We ran r2SCAN on MgLiRbO2 (space group C2/m) and found that its G is 29 GPa and its modulus of elasticity is 74 GPa. When ZnPrCsSe3 (space group Cmcm) is calculated with r²SCAN+rVV10, the G is 15 GPa and the modulus of elasticity is 38 GPa. When CdAg2GeS4 (space group Pna2_1) is calculated with r²SCAN+rVV10, the G is 14 GPa and the modulus of elasticity is 40 GPa. When LiPbInO4 (space group Imma) is calculated with r²SCAN+rVV10, the G is 51 GPa and the modulus of elasticity is 130 GPa. When Co3Tm2Si (space group P6_3/mmc) is calculated with r2SCAN, the G is 56 GPa and the modulus of elasticity is 145 GPa. When Mn5Ge3 (space group P6_3/mcm) is calculated with r²SCAN+rVV10, the G is 64 GPa and the modulus of elasticity is 163 GPa. When ZnGaON (space group Pca21) is calculated with r2SCAN, the G is 73 GPa and the modulus of elasticity is 192 GPa. When AuSe2 (space group P2_1/m) is calculated with r²SCAN+rVV10, the G is 20 GPa and the modulus of elasticity is 50 GPa.